| formula | system | theory | remark | φ (uncoated substrate) [eV] |
|---|---|---|---|---|
| bare Ir(111) surface | ordered monolayer of the thiol C6H6S (R-SH → RS* + ½ H2, R = phenyl), 4.49 molecules per nm², 2 per cell | r2SCAN+rVV10 on rev-vdW-DF2 geometries | not checked against measurements | 5.64 |
| bare Pd(111) surface | ordered monolayer of the phosphonic acid C10H6F17O3P (R-PO(OH)2 → RPO3H* + ½ H2, R = 1H,1H,2H,2H-perfluorodecyl), 2.54 molecules per nm², 1 per cell | BEEF-vdW on rev-vdW-DF2 geometries | not checked against measurements; r2SCAN+rVV10's magnetism here may be an artefact | 5.48 |
| bare Al(111) surface | ordered monolayer of the carboxylic acid C7HF5O2 (R-COOH → RCOO* + ½ H2, R = pentafluorophenyl), 4.15 molecules per nm², 2 per cell | BEEF-vdW on rev-vdW-DF2 geometries | not checked against measurements | 4.27 |
| bare ZrN(100) | ordered monolayer of the carboxylic acid C5H10O2 (R-COOH → RCOO* + ½ H2, R = butyl), 3.18 molecules per nm², 1 per cell | optB88-vdW on rev-vdW-DF2 geometries | not checked against measurements; noisy by about 0.05 eV | 2.70 |
| bare RuAl(110) | ordered monolayer of the phosphonic acid C6H2F5O3P (R-PO(OH)2 → RPO3H* + ½ H2, R = pentafluorophenyl), 3.99 molecules per nm², 2 per cell | optB88-vdW on rev-vdW-DF2 geometries | not checked against measurements; r2SCAN+rVV10's magnetism here may be an artefact; noisy by about 0.05 eV | 4.92 |
| bare Pt(111) surface | ordered monolayer of the phosphonic acid C11H23O3P (R-PO(OH)2 → RPO3H* + ½ H2, R = undec-10-enyl), 5 molecules per nm², 1 per cell | rev-vdW-DF2 | not checked against measurements | 5.98 |